Simulation summary

When the open [11$\bar{2}$] step on the (111) surface of NiSi$_{2}$ (fluorite structure, unreconstructed, full Si-Ni-Si trilayer termination, single-layer step on vicinal (132), terrace width 7.6 Å, second most stable edge in PBEsol at midpoint chemical potentials, lowest-coordinated edge atom 5-fold Si, 1 excess Si per period relative to bulk and terraces) is calculated with r²SCAN+rVV10 on rescaled PBEsol geometries (remark: this method missed its lab check), the step formation energy per period at chemical potentials midway between the elemental limits is 1319 meV, the step energy per unit length at chemical potentials midway between the pure-element limits is 200.3 meV/Å, the step energy per repeat unit under Ni-rich conditions (Δμ_Ni = 0 relative to elemental Ni) is 1591 meV and the step energy per repeat unit under Si-rich conditions (Δμ_Si = 0 relative to elemental Si) is 1048 meV.